{"formula": "tetragonal ordered In₀.₂₅Ga₀.₇₅", "sg": "I4/mmm", "case": "(100) slab, 10.2 Å film", "xc": "optB88-vdW", "remark": "doubtful", "electronic DOS in a window of about ±0.2 eV centered on the Fermi energy [states/eV per atom]": 0.430}
{"formula": "CrRu2", "sg": "C2/m", "case": "(001) surface, 6.0 Å film", "xc": "BEEF-vdW", "electronic DOS in a window of about ±0.2 eV centered on the Fermi energy [states/eV per atom]": 1.410, "degree of spin polarisation around E_F [%]": -0.40, "highest spin magnetic moment among all atomic sites [μB]": 1.953}
{"formula": "orthorhombic Pd₃Se", "sg": "Cmcm", "case": "(110) slab, 4.5 Å film", "xc": "r2SCAN meta-GGA", "electronic DOS in a window of about ±0.2 eV centered on the Fermi energy [states/eV per atom]": 0.886}
{"formula": "tetragonal NbRh₄Al₅", "sg": "P4/mmm", "xc": "r2SCAN meta-GGA", "electronic DOS in a window of about ±0.2 eV centered on the Fermi energy [states/eV per atom]": 0.290}
{"formula": "monoclinic Sr₂CaZn₉", "sg": "C2/m", "case": "(100) slab, 13.5 Å film", "xc": "r²SCAN+SOC", "electronic DOS in a window of about ±0.2 eV centered on the Fermi energy [states/eV per atom]": 0.475}
{"formula": "hexagonal HfFe₆Sn₆", "sg": "P6/mmm", "case": "(101̄1) slab, 12.2 Å film", "xc": "mBEEF", "remark": "not the ground state", "electronic DOS in a window of about ±0.2 eV centered on the Fermi energy [states/eV per atom]": 0.560, "degree of spin polarisation around E_F [%]": -20.13, "highest spin magnetic moment among all atomic sites [μB]": 2.723}
{"formula": "tetragonal CaZn₂Si₂", "sg": "I4/mmm", "case": "(100) slab, 8.3 Å film", "xc": "vdW-DF3-opt2", "remark": "doubtful", "electronic DOS in a window of about ±0.2 eV centered on the Fermi energy [states/eV per atom]": 0.311}
{"formula": "monoclinic CaLa₂Ru", "sg": "C2/m", "xc": "r²SCAN+SOC", "electronic DOS in a window of about ±0.2 eV centered on the Fermi energy [states/eV per atom]": 0.730}
{"formula": "Ta4Pt", "sg": "I4/m", "case": "(100) surface, 7.1 Å film", "xc": "GGA-PBEsol", "electronic DOS in a window of about ±0.2 eV centered on the Fermi energy [states/eV per atom]": 0.841}
{"formula": "tetragonal ordered TaW₀.₅Mo₀.₅", "sg": "P4/mmm", "case": "(110) slab, 6.8 Å film", "xc": "r2SCAN meta-GGA", "electronic DOS in a window of about ±0.2 eV centered on the Fermi energy [states/eV per atom]": 0.953}
{"formula": "tetragonal SrLa₄", "sg": "I4/mmm", "case": "(110) slab, 7.8 Å film", "xc": "HSE06 hybrid DFT", "remark": "doubtful", "electronic DOS in a window of about ±0.2 eV centered on the Fermi energy [states/eV per atom]": 1.233}
{"formula": "monoclinic AgCuS₆", "sg": "C2/m", "case": "two-dimensional (2D) nanosheet, 2 layers", "xc": "PBEsol+D3(BJ)", "electronic DOS in a window of about ±0.2 eV centered on the Fermi energy [states/eV per atom]": 0.337}